DFT results

With ωB97M-V without VV10//ωB97X-D3(BJ), we obtain for gaseous ZnH(OMe) (name: hydrido(methoxo)zinc) an electric dipole moment of 1.16 D.
Calculations on a carbon dopant on a tungsten site (CW) in 2H-tungsten diselenide with DD-RSH-CAM yield a nearest-neighbour C–Se distance, charge state +1 of 1.94 Å, an off-centre displacement of the C atom at charge +1 of 1.31 Å, a nearest-neighbour C–Se distance, charge state 0 of 1.95 Å, an off-centre displacement of the C atom at charge 0 of 1.34 Å, a nearest-neighbour C–Se distance, charge state -1 of 1.95 Å and an off-centre displacement of the C atom at charge -1 of 1.32 Å.
Calculations on the surface reaction CH3CH2CH2_ads → CH3CH2CH_ads + H_ads on single-crystal Mo(321) with r2SCAN+rVV10//rev-vdW-DF2 (remark: not checked against measurements) yield a reaction energy E_rxn, non-interacting separate adsorbates of -0.17 eV.
With rev-vdW-DF2//r2SCAN+rVV10, we obtain for the reaction RuCpEt(CO)2 → Ru(C5H5)Et(CO)* + CO* (RuCpEt(CO)2 = dicarbonyl(cyclopentadienyl)(ethyl)ruthenium) at a full inhibitor layer of acetylacetone (enol) (bound by Hacac → C5H7O2* + ½ H2; 2.5 per nm²), less one molecule per cell, on clean Ru(0001) (simulation cell cross-section 1.57 nm²) (remark: not checked against measurements) a ΔE_rxn (separated reactants → adsorbed products) of -1.17 eV.
Calculations on the bond scission of adsorbed CH2CHCH2 that gives CH2CH* and CH2* on the Si-terminated (111) surface of NiSi2 with harmonic transition-state theory on rev-vdW-DF2 (remark: this method missed its lab check on barriers) yield a log10 of the forward rate coefficient in s⁻¹ at 200 °C of -5.0, a log10 of the forward rate coefficient in s⁻¹ at 300 °C of -1.6, a log10 of the forward rate coefficient in s⁻¹ at 400 °C of 0.7 and a log10 k_b (s⁻¹ per site, unit coverages) at 300 °C of 3.0.
With ωB97M-V/SMD//B3LYP-D4, we obtain for the first TS in the Si-N bond-breaking reaction of HF2⁻(aq) with the SiCN model cluster Si(OH)3-N(CH3)2 (3 further explicit waters, etchant at 1 mol/L, associative path; at this point: Si-F forms) a WBI of the Si–N bond to the leaving group of 0.48, an IAO partial charge of the central Si of 1.88 e, a partial charge on the leaving nitrogen from intrinsic atomic orbital analysis of -0.49 e and a Wiberg index for the partially formed Si-F bond of 0.16.
Calculations on the reaction O-H* + AlEt3 → O-AlEt2* + C2H6 (first ligand exchange) on hydroxylated α-cristobalite SiO2(101) with 4.9 single silanols per nm² (periodic surface cell, 1.63 nm²) with r2SCAN+rVV10 yield a d(H–C) at the TS (bond formed) of 1.58 Å, a d(Al–O) at the TS (bond formed) of 1.93 Å, a d(O–H) at the TS (bond cleaved) of 1.12 Å, a d(Al–C) at the TS (bond cleaved) of 2.09 Å and a lower bound on the imaginary frequency of the transition state of 875 1/cm.
With transition-state theory on rev-vdW-DF2//r2SCAN+rVV10, we obtain for the reaction MoCl3* → MoCl2* + Cl* (further dissociation; following MoCl5 → MoCl4* + Cl* and then MoCl4* → MoCl3* + Cl*; the grafted Mo is bonded to four Cu of the surface) on clean Cu(111) (periodic surface cell, 0.88 nm²) (remark: not checked against measurements) a log10 of the rate constant in s⁻¹ at 100 °C of 7.0, a log10 of the rate constant in s⁻¹ at 200 °C of 8.0, a log10 of the rate constant in s⁻¹ at 300 °C of 8.7 and a log10 of the rate constant in s⁻¹ at 400 °C of 9.2.
Calculations on an H atom (neighbours Zn at 1.72 Å (which has 4 O), Ga at 1.77 Å (4 O); nearest O at 2.58 and 2.64 Å) at an O vacancy holding two H (charge +2; as one H on metal and a hydroxyl; the missing O was bonded to 2 Ga and 1 Zn; nearest metals Ga at 2.0 Å, Zn at 2.1 Å, Ga at 2.5 Å, Ga at 3.1 Å and In at 3.4 Å) in glassy InGaZnO4 with DFT-r2SCAN (remark: such values missed their lab check, which had only other elements; a learned potential made the glass) yield a ²H QCC (C_Q) of 0.073 MHz and an asymmetry parameter of the nuclear quadrupole interaction of 0.02.
With harmonic transition-state theory on r2SCAN+rVV10//rev-vdW-DF2, we obtain for SiHF2* → SiHF* + F* on the Si-terminated tetragonal WSi2(112) surface (remark: the same calculation in rev-vdW-DF2 missed its lab check on barriers; the surface itself rearranges; no saddle, as the path falls straight to the products) a log10 of the forward rate coefficient in s⁻¹ at 200 °C of 9.6, a log10 of the forward rate coefficient in s⁻¹ at 300 °C of 10.0, a log10 of the forward rate coefficient in s⁻¹ at 400 °C of 10.2 and a log10 k_b (s⁻¹ per site, unit coverages) at 300 °C of 7.3.
With r2SCAN-D4//ωB97X-D3(BJ), we obtain for the gas-phase dissociative ionization e⁻ + As2H4 → AsH2AsH⁺ + H + 2 e⁻ (parent molecule: diarsane) a 0 K thermochemical limit for the reaction of 11.19 eV.
With transition-state theory on rev-vdW-DF2//r2SCAN+rVV10, we obtain for the reaction AlCl3 → AlCl2* + Cl* at a full inhibitor layer of butanethiol (bound by BuSH → C4H9* + S* + ½ H2; 2.7 per nm²) on clean W(110) (supercell area 1.48 nm², p_gas = 10 Pa) (remark: not checked against measurements; an unconfirmed saddle; the inhibitors move aside, over an unknown barrier; with estimated vibrations) an Arrhenius activation energy referenced to the adsorbed state at 250 °C of 0.35 eV, a log10 k_fwd (k_fwd in s⁻¹, adsorbed reactant) at 250 °C of 9.8, a log10 of the backward rate constant (s⁻¹) at 250 °C of 9.3 and a log10 of the forward rate per site in s⁻¹ at 250 °C, ignoring the reverse reaction of 4.3.
Calculations on PtPb [P63/mmc] with DFT-r2SCAN (remark: not checked against measurements) yield a specific Sharvin conductance, (0001) plane of 0.590 ×10¹⁵ S/m², a specific Sharvin conductance, (10-10) plane of 0.819 ×10¹⁵ S/m², a specific Sharvin conductance, (11-20) plane of 0.813 ×10¹⁵ S/m², a specific Sharvin conductance, (10-11) plane of 0.741 ×10¹⁵ S/m² and a ballistic conductance per area, mean over all planes of 0.736 ×10¹⁵ S/m².
With r2SCAN with HSE06 band edges, we obtain for a ruthenium dopant on a silicon site (RuSi) in sinoite (disilicon dinitride oxide) (remark: such peaks were too low in GaN) an emission maximum assuming radiative hole capture by a center of charge -1 of 2.62 eV.
With DFT-r2SCAN, we obtain for an In atom (bonded to 6 O; to 5 O without the defect; 2.82 Å from the defect) at interstitial H (charge -1; as a hydroxyl; nearest metals Zn at 2.4 Å, Zn at 2.4 Å, Zn at 2.5 Å, In at 2.8 Å and In at 2.9 Å) in amorphous multicomponent oxide with In, Ga and Zn cations in a mole ratio of 3:1:2 (remark: such values missed their lab check, which had only other elements; a learned potential made the glass; metals trap two of the electrons, and in HSE06 such forms are almost never as stable as charge +1) a nuclear quadrupole interaction constant C_Q(¹¹⁵In) of 218 MHz and an asymmetry parameter of the nuclear quadrupole interaction of 0.70.
Calculations on Sn on N's site at the inversion domain boundary of the type IDB* on (10-10) in GaN [P63mc] (charge -1) with HSE06 on r2SCAN geometries (remark: not checked against measurements) yield an E_seg at the site nearest the fault plane, negative for binding of 0.217 eV and an E_seg at the most stable site near the fault, negative for binding of -0.016 eV.
With r2SCAN-D4//ωB97X-D3(BJ), we obtain for the gas-phase electron-impact dissociative ionization InClI2 + e⁻ → Cl⁺ + InI2 + 2e⁻ (remark: not checked against measurements) a 0 K thermochemical limit for the reaction of 16.57 eV.
Calculations on a surface Ti atom (bonded to 2 H and 8 Si, and to B of the adsorbate; level with the adsorbate-free surface's top heavy atom) beside intact adsorbed B2H6 on bare C54-TiSi2(001) (coverage 0.64 per nm²) with PBEsol ΔSCF on r2SCAN+rVV10 geometries (remark: its lab check passed, but had no case like this; the thin slab distorts; the surface is metastable, as it has a lower form; its calibration, in a metal, may not carry over; at best metastable, as a reacted form is lower) yield a Ti 2p3/2 core-electron binding energy (CEBE) from E_F on a scale anchored to one measured line of 453.81 eV.
Calculations on the removal of one surface atom as HfF4(g) on hydroxylated m-HfO2(-111) (2.3 terminal and 2.3 bridging OH nm⁻²) after exchange of 4.6 OH nm⁻² for F (1.31 nm^2 surface supercell) with rev-vdW-DF2//r2SCAN+rVV10 (remark: not checked against measurements; an upper bound) yield a minimum removal energy over the sites sampled, any ligands coming from the surface of 7.66 eV.
Calculations on V_O in a-In-Ga-Zn-O (In:Ga:Zn = 1:1:2) (S7 (162-atom structural model)) with DFT-r2SCAN (remark: a learned potential made the glass; not checked against measurements; corrected for the glass's own relaxation) yield a long-range migration barrier from the lowest-energy site, charge state +2 of 1.38 eV.
Calculations on an O atom (bonded to 2 Al at 1.70 to 1.81 Å with an angle of 156°; 4.7 Å from the defect's centre; 3.7 Å into the amorphous Al2O3 from the interface) at an O vacancy (charge 0; 5.2 Å into the amorphous Al2O3 from the interface) in a stack of amorphous Al2O3 on an amorphous InGa3Zn2O8 substrate with PBEsol ΔSCF on HSE06 geometries (remark: atoms' shifts narrowly missed their lab check; one small model of the interface; includes this model's interface dipole) yield an E_B − ⟨E_B⟩ for O 1s (average taken inside the amorphous InGa3Zn2O8 without the defect) of -1.21 eV, an initial-state term of the O 1s XPS chemical shift, measured from the mean peak position within the amorphous InGa3Zn2O8 layer of the model without the defect of -1.95 eV and a screening contribution to the O 1s binding-energy shift with respect to the average inside the a-InGa3Zn2O8 without the defect of 0.74 eV.
Calculations on an O atom (neighbours In at 2.09 Å (which has 5 O), In at 2.11 Å (5 O), In at 2.19 Å (6 O); H at 2.28 Å; 2.28 Å from the defect) at an O vacancy holding two H (charge 0; as two H on metals; the missing O was bonded to 1 In, 1 Ga and 1 Zn; nearest metals Zn at 1.5 Å, Ga at 2.0 Å, In at 2.2 Å, Ga at 2.8 Å and Zn at 3.7 Å) in amorphous In-Ga-Zn oxide (In:Ga:Zn = 2:1:1) with DFT-r2SCAN (remark: such values missed their lab check; a learned potential made the glass; the sign means little, as η is near 1) yield a C_Q (e²qQ/h) of ¹⁷O of 2.74 MHz and an asymmetry parameter of the nuclear quadrupole interaction of 0.93.
Calculations on the aqueous half-reaction [Cu(C3H5NO2S)(H2O)3] + e⁻ ⇌ [Cu(C3H5NO2S)(H2O)]⁻ + 2 H2O (ligand, in any protonation state: L-cysteinate) with LC-ωPBE-D3(BJ)/SMD//B3LYP-D4 with no outer waters and a literature proton hydration energy (remark: the same calculation in ωB97M-V/SMD missed its lab check; the method's mean absolute error on like measurements is 0.44 V) yield a standard reduction potential vs. SHE of 0.07 V.
Calculations on the gas-phase dissociation PH2(tBu) → PH2 + tBu with r2SCAN-D4//ωB97X-D3(BJ) (remark: not checked against measurements) yield a 0 K bond dissociation energy of 2.41 eV.
Calculations on gaseous CF3NF2 (name: pentafluoromethylamine) with ωB97M-V//ωB97X-D3(BJ) yield a vertical ionisation energy (VIE) of 12.53 eV and an adiabatic ionization energy of 11.25 eV.
Calculations on electron-impact dissociative attachment of TaCl4(OCH2CF3) gas forming TaCl3(OCH2CF3) and Cl⁻ with ωB97M-V//ωB97X-D3(BJ) (remark: not checked against measurements) yield a 0 K thermochemical limit for the reaction of 0.19 eV.
Calculations on O at the asymmetric 52.2° grain boundary (3 -4 0)/(2 -11 10) (Σ75) in fcc Ir (lowest arrangement found, 5.41 solute atoms per nm²) with DFT-r2SCAN (remark: the solute changed the boundary's structure; a lower structure may exist) yield a nearest-neighbor O-Ir distance (shortest) of 1.87 Å, a mean Bader charge Q_B per O impurity atom of -0.82 e and a mean atomic volume of the O solutes from Voronoi tessellation of 13.5 Å3.
Calculations on vacancy-mediated migration of cobalt in tungsten carbide [P-6m2] (substitutional on the C site, paired with V_C) with RPBE on r2SCAN geometries (remark: the same calculation in r2SCAN missed its lab check) yield an activation energy of diffusion at a fixed vacancy concentration of 2.20 eV.
Calculations on a Zr atom (bonded to 4 O at 2.18 to 2.74 Å, 1 N at 2.19 Å and 1 Al at 3.12 Å; bonded to the added Al; 2.5 Å into the orthorhombic Hf0.5Zr0.5O2 from the electrode's outer plane that the polarization points towards) at Al on Ti's site (in the electrode's outer plane that the polarization points towards) in a stack of o-phase Hf0.5Zr0.5O2 MIM stack with TiN(111) as both electrodes with r2SCAN ΔSCF (remark: atoms' shifts narrowly missed their lab check; one small model of the interface; includes a wider rearrangement of the stack; atoms move off their sites; the stack's own moments are left out; without the defect, a final state screened by an electron from the metal, up to 1 eV under the poorly screened one; a final state screened by an electron from the metal, up to 1 eV under the poorly screened one) yield a Zr 3d chemical shift relative to the same atom in the absence of the defect of -0.27 eV.
With DFT-r2SCAN, we obtain for a fluorine dopant on an oxygen site neighboring an oxygen-site vacancy (FO–VO) in hafnium silicate [I41/amd] (most favourable atomic arrangement for each defect charge) (remark: not checked against measurements) an algebraically smallest eigenvalue of P_ij, the elastic dipole tensor, in the +3 charge state with E_F at the valence-band edge (positive if the crystal expands) of 1.9 eV, a middle principal elastic dipole moment at charge +3, Fermi level at VBM (sign convention: positive expands the crystal) of 4.2 eV and a maximum eigenvalue of the elastic dipole tensor P_ij for q = +3 and E_F = E_VBM (positive = expansive) of 15.4 eV.
With ωB97M-V//ωB97X-D3(BJ), we obtain for the gas-phase dissociation TiMe3⁻ → TiMe2⁻ + CH3 (remark: not checked against measurements; a ground state's spin is unsure; spin-contaminated) a dissociation energy at 0 K of 2.73 eV.
With r2SCAN+rVV10, we obtain for Cl2 on the fully Si–OH terminated 4H-SiC(0001) surface (adsorbed without dissociation, 1.02/nm²) (remark: an idealized termination) a q_ads (Bader, net) of -0.03 e and an adsorption-induced change in vacuum level, ΔE_vac of 0.20 eV.